DFT results

With r²SCAN on HSE06 geometries, we obtain for As on Ga's site in wurtzite GaN (P63mc) (charge +1, spin 1/2, about C3v symmetry, nucleus: Ga with 4 N at 1.95 Å, 3.03 Å from the atom with the most spin) (remark: this charge is never the stable one; the isotropic part lacks core polarization; in a test radical the isotropic part was over 25% off the all-electron value) an isotropic hyperfine parameter a(⁶⁹Ga) of -9.67 MHz and an axial hyperfine coupling constant b of ⁶⁹Ga (with A∥ = a + 2b) of 0.50 MHz.
With DD-PBE0 on HSE06 geometries, we obtain for a missing gallium atom next to hydrogen in an interstitial position in monoclinic Ga₂O₃ (charge -1, spin 1/2, on the Ga site with 4 O at a mean 1.84 Å, about Cs symmetry, nucleus: Ga with 6 O at 1.95 to 2.05 Å, part of the defect, 3.66 Å from the atom with the most spin) (remark: the isotropic part lacks core polarization) an isotropic hyperfine parameter a(⁶⁹Ga) of -1.60 MHz and an axial hyperfine coupling constant b of ⁶⁹Ga (with A∥ = a + 2b) of 0.39 MHz.